Compound; Symmetry; Method; Remark; Bulk modulus [GPa]
STe₂Y₂; Amm2, orthorhombic; PET-OMat-S (machine-learned potential); -; 47
Ga2PSb; C2; PET-OMAD-S (machine-learned potential); -; 61
Cu2SeO5; C2/m; MACE-MPA-0 (machine-learned potential); -; 61
HfSe₆SnZr; P312, trigonal; PBE+D3(BJ); -; 32
AsS₉Sb₂Tl₉; P3m1, trigonal; MACE-MPA-0 (machine-learned potential); -; 12
ScAlSb2; R3m; PET-OMAD-S (machine-learned potential); -; 46
ordered In₀.₅Al₀.₅Sb; I4̄2d, tetragonal; PBEsol; -; 48
BaSrZrTiO6; Pmm2; rigid-ion Morse (force field); doubtful; 172
ordered MgSn₀.₂₅Ge₀.₂₅Si₀.₅N₂; P1, triclinic; PET-OMAD-S (machine-learned potential); -; 153
HfN₃TiZr; Imm2, orthorhombic; PET-MAD-S 1.6 (machine-learned potential); -; 224
BaH₃LiPd; P6₃/mmc, hexagonal; PBEsol; -; 44
ordered Cd₀.₅Zn₀.₅Cl₂; C2/m, monoclinic; PBE+D3(BJ); -; 23